According to DFT-r2SCAN, the (10-10) surface plane of Ni2In-type MnNiGe (NiGe termination above 2 Mn) has a specific surface energy of 1.8 J m-2. According to DFT-r2SCAN, the (1 0 0) surface plane of ε-AuSn2 (Au termination above Sn) has a specific surface energy of 0.8 J m-2.